formula  space group  theory  result
PtSe$_{2}$  Pbca  r2SCAN+rVV10  main component V$_{zz}$ of the EFG tensor at Se 34.6 ×10²¹ V/m²; electric field gradient asymmetry η at the selenium nucleus 0.67
Ba2ThPuO6  C2/m  r2SCAN+U  main component V$_{zz}$ of the EFG tensor at Ba -8.75 ×10²¹ V/m²; electric field gradient asymmetry η at the barium nucleus 0.71; Ba quadrupolar coupling magnitude 49.9 MHz; highest-frequency Ba NQR line 27.0 MHz; main component V$_{zz}$ of the EFG tensor at Th -13.2 ×10²¹ V/m²; electric field gradient asymmetry η at the thorium nucleus 0.26
Ba$_{2}$ScMoO$_{6}$  I4/mmm  r2SCAN+U  main component V$_{zz}$ of the EFG tensor at Ba -3.64 ×10²¹ V/m²; electric field gradient asymmetry η at the barium nucleus 0.00; Ba quadrupolar coupling magnitude 20.8 MHz; highest-frequency Ba NQR line 10.4 MHz; main component V$_{zz}$ of the EFG tensor at Sc 2.03 ×10²¹ V/m²; electric field gradient asymmetry η at the scandium nucleus 0.00
Sr$_{2}$Pd$_{3}$Sn$_{4}$Bi  P$\bar{4}$m2  DFT (r2SCAN)  main component V$_{zz}$ of the EFG tensor at Sr 3.26 ×10²¹ V/m²; electric field gradient asymmetry η at the strontium nucleus 0.62; Sr quadrupolar coupling magnitude 24.1 MHz; highest-frequency Sr NQR line 3.88 MHz; main component V$_{zz}$ of the EFG tensor at Bi -33.1 ×10²¹ V/m²; electric field gradient asymmetry η at the bismuth nucleus 0.00
MgAgSb  Pnma  DFT (r2SCAN)  main component V$_{zz}$ of the EFG tensor at Mg -1.03 ×10²¹ V/m²; electric field gradient asymmetry η at the magnesium nucleus 0.29; Mg quadrupolar coupling magnitude 4.96 MHz; highest-frequency Mg NQR line 1.46 MHz; main component V$_{zz}$ of the EFG tensor at Ag 0.98 ×10²¹ V/m²; electric field gradient asymmetry η at the silver nucleus 0.91
AgMnS$_{2}$  C2/m  DFT (r2SCAN)  main component V$_{zz}$ of the EFG tensor at S 3.11 ×10²¹ V/m²; electric field gradient asymmetry η at the sulfur nucleus 0.02; S quadrupolar coupling magnitude 5.23 MHz; highest-frequency S NQR line 2.61 MHz
AgIn$_{17}$Ga$_{11}$  Cm  DFT (r2SCAN)  main component V$_{zz}$ of the EFG tensor at Ag 1.56 ×10²¹ V/m²; electric field gradient asymmetry η at the silver nucleus 0.24
CrB-type ThRh  -  DFT (r2SCAN)  main component V$_{zz}$ of the EFG tensor at Th -10.3 ×10²¹ V/m²; electric field gradient asymmetry η at the thorium nucleus 0.35; Th quadrupolar coupling magnitude 771 MHz; highest-frequency Th NQR line 226 MHz; main component V$_{zz}$ of the EFG tensor at Rh -12.2 ×10²¹ V/m²; electric field gradient asymmetry η at the rhodium nucleus 0.41
Cs$_{3}$AgSn$_{2}$Cl$_{9}$  P$\bar{3}$m1  r2SCAN+rVV10  main component V$_{zz}$ of the EFG tensor at Ag 1.09 ×10²¹ V/m²; electric field gradient asymmetry η at the silver nucleus 0.00; main component V$_{zz}$ of the EFG tensor at Sn -1.05 ×10²¹ V/m²; electric field gradient asymmetry η at the tin nucleus 0.00
Cs$_{2}$Cu$_{2}$HfTe$_{4}$  C222  r2SCAN+rVV10  main component V$_{zz}$ of the EFG tensor at Cs -4.66 ×10²¹ V/m²; electric field gradient asymmetry η at the cesium nucleus 0.03; Cs quadrupolar coupling magnitude 0.386 MHz; highest-frequency Cs NQR line 0.083 MHz; main component V$_{zz}$ of the EFG tensor at Hf 5.89 ×10²¹ V/m²; electric field gradient asymmetry η at the hafnium nucleus 0.01
La$_{2}$YAlC  P4/mmm  DFT (r2SCAN)  main component V$_{zz}$ of the EFG tensor at La -30.7 ×10²¹ V/m²; electric field gradient asymmetry η at the lanthanum nucleus 0.12; La quadrupolar coupling magnitude 153 MHz; highest-frequency La NQR line 32.7 MHz; main component V$_{zz}$ of the EFG tensor at Y -24.7 ×10²¹ V/m²; electric field gradient asymmetry η at the yttrium nucleus 0.00
Sc$_{3}$Zr$_{3}$MnAs$_{2}$  P$\bar{6}$2m  DFT (r2SCAN)  main component V$_{zz}$ of the EFG tensor at As 0.07 ×10²¹ V/m²; electric field gradient asymmetry η at the arsenic nucleus 0.00; As quadrupolar coupling magnitude 0.522 MHz; highest-frequency As NQR line 0.261 MHz
Rb3NaMn2O8  P-3m1  r2SCAN+U  main component V$_{zz}$ of the EFG tensor at Na -0.33 ×10²¹ V/m²; electric field gradient asymmetry η at the sodium nucleus 0.20; Na quadrupolar coupling magnitude 0.825 MHz; highest-frequency Na NQR line 0.415 MHz; main component V$_{zz}$ of the EFG tensor at Mn 9.61 ×10²¹ V/m²; electric field gradient asymmetry η at the manganese nucleus 0.10
TlGdMnS$_{3}$  Cmcm  r2SCAN+rVV10  main component V$_{zz}$ of the EFG tensor at Tl 3.53 ×10²¹ V/m²; electric field gradient asymmetry η at the thallium nucleus 0.37; main component V$_{zz}$ of the EFG tensor at Gd 8.97 ×10²¹ V/m²; electric field gradient asymmetry η at the gadolinium nucleus 0.44; Gd quadrupolar coupling magnitude 275 MHz; highest-frequency Gd NQR line 142 MHz
Mg$_{8}$Au$_{3}$Sn$_{2}$  Cmmm  DFT (r2SCAN)  main component V$_{zz}$ of the EFG tensor at Sn 9.96 ×10²¹ V/m²; electric field gradient asymmetry η at the tin nucleus 0.06
Cr$_{3}$SeBr$_{7}$  P3m1  r2SCAN+U+rVV10  main component V$_{zz}$ of the EFG tensor at Cr -0.83 ×10²¹ V/m²; electric field gradient asymmetry η at the chromium nucleus 0.03; Cr quadrupolar coupling magnitude 3.01 MHz; highest-frequency Cr NQR line 1.51 MHz; main component V$_{zz}$ of the EFG tensor at Se -6.17 ×10²¹ V/m²; electric field gradient asymmetry η at the selenium nucleus 0.00
ZrNi$_{9}$Zn$_{2}$  R$\bar{3}$m  DFT (r2SCAN)  main component V$_{zz}$ of the EFG tensor at Zr 8.87 ×10²¹ V/m²; electric field gradient asymmetry η at the zirconium nucleus 0.00; Zr quadrupolar coupling magnitude 37.7 MHz; highest-frequency Zr NQR line 11.3 MHz; main component V$_{zz}$ of the EFG tensor at Zn -0.19 ×10²¹ V/m²; electric field gradient asymmetry η at the zinc nucleus 0.00
SrAlGeF  P4/nmm  DFT (r2SCAN)  main component V$_{zz}$ of the EFG tensor at Sr 1.61 ×10²¹ V/m²; electric field gradient asymmetry η at the strontium nucleus 0.00; Sr quadrupolar coupling magnitude 11.9 MHz; highest-frequency Sr NQR line 1.98 MHz; main component V$_{zz}$ of the EFG tensor at Al -0.15 ×10²¹ V/m²; electric field gradient asymmetry η at the aluminum nucleus 0.00
PbPaUS$_{6}$  P$\bar{3}$1c  r2SCAN+rVV10  main component V$_{zz}$ of the EFG tensor at Pb -0.084 ×10²¹ V/m²; electric field gradient asymmetry η at the lead nucleus 0.00; main component V$_{zz}$ of the EFG tensor at S 2.81 ×10²¹ V/m²; electric field gradient asymmetry η at the sulfur nucleus 0.26; S quadrupolar coupling magnitude 4.72 MHz; highest-frequency S NQR line 2.39 MHz
Y$_{4}$PdPt$_{3}$  Pmm2  DFT (r2SCAN)  main component V$_{zz}$ of the EFG tensor at Pd -6.56 ×10²¹ V/m²; electric field gradient asymmetry η at the palladium nucleus 0.69; Pd quadrupolar coupling magnitude 105 MHz; highest-frequency Pd NQR line 29.1 MHz
Y$_{2}$MgRu$_{2}$  Immm  DFT (r2SCAN)  main component V$_{zz}$ of the EFG tensor at Y -4.14 ×10²¹ V/m²; electric field gradient asymmetry η at the yttrium nucleus 0.58; main component V$_{zz}$ of the EFG tensor at Mg 2.58 ×10²¹ V/m²; electric field gradient asymmetry η at the magnesium nucleus 0.67; Mg quadrupolar coupling magnitude 12.4 MHz; highest-frequency Mg NQR line 3.46 MHz
CuGaHfSe$_{3}$  Cmcm  DFT (r2SCAN)  main component V$_{zz}$ of the EFG tensor at Ga 1.28 ×10²¹ V/m²; electric field gradient asymmetry η at the gallium nucleus 0.05; Ga quadrupolar coupling magnitude 5.28 MHz; highest-frequency Ga NQR line 2.64 MHz; main component V$_{zz}$ of the EFG tensor at Cu -0.65 ×10²¹ V/m²; electric field gradient asymmetry η at the copper nucleus 0.23
Cs$_{2}$LiCrH$_{6}$  P$\bar{3}$m1  DFT (r2SCAN)  main component V$_{zz}$ of the EFG tensor at H 0.59 ×10²¹ V/m²; electric field gradient asymmetry η at the hydrogen nucleus 0.25; H quadrupolar coupling magnitude 0.041 MHz; highest-frequency H NQR line 0.033 MHz
Ti6AlSb  Amm2  DFT (r2SCAN)  main component V$_{zz}$ of the EFG tensor at Al -0.62 ×10²¹ V/m²; electric field gradient asymmetry η at the aluminum nucleus 0.44; Al quadrupolar coupling magnitude 2.20 MHz; highest-frequency Al NQR line 0.637 MHz; main component V$_{zz}$ of the EFG tensor at Sb 3.32 ×10²¹ V/m²; electric field gradient asymmetry η at the antimony nucleus 0.72
La$_{2}$CuZn$_{16}$  R3m  DFT (r2SCAN)  main component V$_{zz}$ of the EFG tensor at Cu -1.34 ×10²¹ V/m²; electric field gradient asymmetry η at the copper nucleus 0.00; Cu quadrupolar coupling magnitude 7.13 MHz; highest-frequency Cu NQR line 3.57 MHz
Ni$_{2}$RhSn  C2/m  DFT (r2SCAN)  main component V$_{zz}$ of the EFG tensor at Rh 4.40 ×10²¹ V/m²; electric field gradient asymmetry η at the rhodium nucleus 0.36; main component V$_{zz}$ of the EFG tensor at Sn -3.57 ×10²¹ V/m²; electric field gradient asymmetry η at the tin nucleus 0.09
Y4Se7S  P1  DFT (r2SCAN)  main component V$_{zz}$ of the EFG tensor at S -3.25 ×10²¹ V/m²; electric field gradient asymmetry η at the sulfur nucleus 0.42; S quadrupolar coupling magnitude 5.45 MHz; highest-frequency S NQR line 2.80 MHz
Cs$_{2}$Gd$_{6}$N$_{2}$Te$_{7}$  C2/m  r2SCAN+rVV10  main component V$_{zz}$ of the EFG tensor at Cs 6.41 ×10²¹ V/m²; electric field gradient asymmetry η at the cesium nucleus 0.35; Cs quadrupolar coupling magnitude 0.531 MHz; highest-frequency Cs NQR line 0.112 MHz; main component V$_{zz}$ of the EFG tensor at N 1.61 ×10²¹ V/m²; electric field gradient asymmetry η at the nitrogen nucleus 0.97
Ba10N5Cl4F  R-3m  r2SCAN+rVV10  main component V$_{zz}$ of the EFG tensor at F -0.57 ×10²¹ V/m²; electric field gradient asymmetry η at the fluorine nucleus 0.00
BeCN2  Cm  r2SCAN+rVV10  main component V$_{zz}$ of the EFG tensor at Be 1.35 ×10²¹ V/m²; electric field gradient asymmetry η at the beryllium nucleus 0.17; Be quadrupolar coupling magnitude 1.72 MHz; highest-frequency Be NQR line 0.866 MHz; main component V$_{zz}$ of the EFG tensor at C -2.28 ×10²¹ V/m²; electric field gradient asymmetry η at the carbon nucleus 0.99
Y2ScCSb  P4/mmm  DFT (r2SCAN)  main component V$_{zz}$ of the EFG tensor at C -0.22 ×10²¹ V/m²; electric field gradient asymmetry η at the carbon nucleus 0.00; main component V$_{zz}$ of the EFG tensor at Sb -8.35 ×10²¹ V/m²; electric field gradient asymmetry η at the antimony nucleus 0.00; Sb quadrupolar coupling magnitude 110 MHz; highest-frequency Sb NQR line 32.9 MHz
CsAg2LaBr6  C2/m  r2SCAN+rVV10  main component V$_{zz}$ of the EFG tensor at Cs -4.87 ×10²¹ V/m²; electric field gradient asymmetry η at the cesium nucleus 0.70; Cs quadrupolar coupling magnitude 0.404 MHz; highest-frequency Cs NQR line 0.082 MHz; main component V$_{zz}$ of the EFG tensor at Ag -10.4 ×10²¹ V/m²; electric field gradient asymmetry η at the silver nucleus 0.68